Computed values

When a Pt-for-Pd substitution (12-fold site) in Pd₅AgSe (palladium silver selenide) (P4/mmm) (1/20 substitution) is calculated with r2SCAN+rVV10, the DOS within ~0.4 eV of EF is 0.512 states/eV per atom.

We ran DFT (LDA) on a neutral vacant As site (site 3 of 3) in Ga₂NAs (Pm) (cell size N_atoms = 24) and found that its DOS within ~0.4 eV of EF is 0.153 states/eV per atom.